First-principles data

Task: estimate the GGA-PBE result for TiMo3 (Cmmm) (in the WMo3 lattice).
Answer: N(E) within ~0.2 eV of EF 0.883 states/eV per atom and mean Fermi velocity ⟨vF⟩ 4.409 10⁵ m/s

Task: estimate the Stillinger-Weber (force field) result for Cd2Zn6S5Se3 (P3m1) (+1.5% (11-20) biaxial strain).
Answer: average volume per atom 22.4 Å^3/atom